## orthorhombic ruthenium diboride, Fe on the Ru site (Fe(Ru)), 1 of 8 replaced
r2SCAN results
substitution energy: 0.79 eV

## cubic perovskite calcium tin oxide (space group Pm-3m)
vdW-DF2 results
longitudinal speed of sound in a polycrystal: 6.891 km/s
transverse speed of sound in a polycrystal: 3.987 km/s
elastic Debye temperature: 542.1 K
experiment: CaSnO3 (orthorhombic, Pnma): longitudinal speed of sound 6.97 km/s (polycrystal); CaSnO3 (perovskite structure, Pnma): transverse speed of sound 3.87 km/s (polycrystal)

## VTaNbC₃ (space group Imm2), (010) slab, 6.6 Å slab
LDA results
work function: 3.89 eV

## W₄BO (space group I-4m2), (100) slab, 6.5 Å slab
RPBE results
calculated band gap: 0.00 eV